[DFT (r2SCAN)] Ba1 Co2 Ge2 (I4/mmm, No. 139), (100) facet, 9.9 Å thick film (remark: doubtful: it includes the strain energy of another functional's geometry): specific surface energy = 1.38 J m-2
[HISS+SOC] caesium tribromide (CsBr3) (R-3m, No. 166), (11-20) facet, 12.8 Å thick film: ionisation energy = 7.40 eV
[TM] Co7 Nb1 Rh2 Ta2 (P4mm, No. 99), point defect Ta_Nb⁰, cell size N_atoms = 48: mean density of states in a window of roughly ±0.4 eV centred on EF = 0.850 states/eV per atom
[HSEsol] Al1 C2 In1 V4 (P-6m2, No. 187), (11-20) facet, 4.4 Å thick film: calculated Eg = 0.00 eV